{"formula": "amorphous Ga2O3", "case": "nearest metal to an H on metal at interstitial H (charge -1)", "xc": "HSE06 on r2SCAN geometries", "remark": "such values missed their lab check; a learned potential made the glass; some sites aren't minima in HSE06; some sites include a lasting rearrangement of the glass; most sites probably have a lower form", "mean absolute ⁷¹Ga NQCC (C_Q) across 33 sites where that atom is Ga [MHz]": 25.2, "minimum absolute ⁷¹Ga quadrupolar coupling constant C_Q among 33 sites where that atom is Ga [MHz]": 6.7, "highest gallium-71 quadrupolar coupling magnitude C_Q across 33 sites where the atom is gallium [MHz]": 47.4, "1σ spread in the absolute ⁷¹Ga quadrupole coupling constant C_Q across 33 sites where the atom is Ga [MHz]": 9.8, "average magnitude of ⁷¹Ga C_Q in GaO_3H_1 environments (18 sites) [MHz]": 25.0, "average magnitude of ⁷¹Ga C_Q in GaO_4H_1 environments (12 sites) [MHz]": 26.0}